* CuHgO2 in P21/c: HSE06 computed smallest direct gap 2.63 eV
* Nb2In in No. 164: r2SCAN ρ 8.73 g/cc, crystal binding energy relative to isolated atoms 5.06 eV atom⁻¹, D(EF) 0.939 per eV per atom